When U3Co2Ge7 (Cmmm) is calculated with r2SCAN, the magnetization M is 0.00 μB/atom.